First-principles data

hybrid DFT (HSE06) run on YCa₈ [I4/mmm], neutral calcium vacancy defect (Vac(Ca)) (next to 10 Ca and 2 Y), 27-atom cell finished: average DOS within approximately ±0.4 eV of the Fermi level = 0.973 states/eV per atom
r2SCANh run on Li₂SO₄ [Cmcm], neutral oxygen vacancy defect (Vac(O)) (3-fold site), 42-atom cell finished: calculated widest DOS gap near the Fermi level EF = 7.302 eV, calculated HOMO-LUMO gap = 7.302 eV
DFT-PBEsol run on CaZn [Pm-3m], (110) surface, 10.2 Å film finished: specific surface energy = 0.73 J m⁻²
MS-B86bl run on ZrHf₇C₃N₅ [P3m1], substitutional oxygen impurity at the nitrogen site (O(N)) (site 1 of 5), 5% O finished: average DOS within approximately ±0.4 eV of the Fermi level = 0.252 states/eV per atom
PET-OMat-S (machine-learned potential) run on Al₂Ni₅Ge [C2/m], substitutional gallium impurity at the germanium site (Ga(Ge)), 1 in 4 finished: substitutional energy = -0.28 eV
HISS run on β-B₂O₃(010), 9.2 Å film finished: calculated E_gap = 9.47 eV; vs lab value: bulk B2O3 (amorphous): optical gap = 7.2 eV
DFT-PBEsol run on Al₂Pt₃Ca [P6/mmm] (remark: doubtful) finished: average DOS within approximately ±0.4 eV of the Fermi level = 0.264 states/eV per atom
DFT (r2SCAN) run on ScSbTe(010) [Pnma], 8.1 Å film finished: WF = 4.72 eV
SevenNet-l3i5 (machine-learned potential) run on ordered Ta₅Mo₀.₅W₀.₅Co₄ [I4/mmm] finished: Γ-point frequency of the computational cell's topmost phonon branch = 220.9 cm-1, formation energy referenced to the P4/mmm phases of Ta₅MoCo₄ and Ta₅WCo₄ = -0.006 meV/atom
DFT-PBEsol run on YLa₂Mg(100) [I4̄m2], 12.3 Å film finished: WF = 3.01 eV
PET-OMat-S (machine-learned potential) run on Y₂BaO₄ [Fd3̄m], substitutional cesium impurity at the barium site (Cs(Ba)), 1 in 8 finished: substitutional energy = 3.84 eV
PET-OMat-S (machine-learned potential) run on Ag₂Pd₂Sr₇ [Imm2], neutral silver-on-strontium antisite (Ag(Sr)) (next to 3 Ag), 33-atom cell, from the pure elements finished: formation energy = 0.61 eV